Calculated properties

A complex of a niobium substitutional on hafnium and interstitial nitrogen (Nb_Hf–N_i) in monoclinic hafnium oxide (charge +2, atom: Nb with 7 O at 2.03 to 2.19 Å and 1 N at 2.07 Å, part of the defect) was studied in r2SCAN ΔSCF (remark: such values missed their lab check, which had only other elements), where its Nb 3d XPS chemical shift vs. Nb on the Hf site (q = +1) equals -0.11 eV, its initial-state contribution to the Nb 3d core-level shift relative to substitutional Nb on the Hf site in charge state +1 equals 0.02 eV and its final-state relaxation contribution to the Nb 3d BE shift (reference: Nb on the Hf sublattice at charge +1) equals -0.13 eV.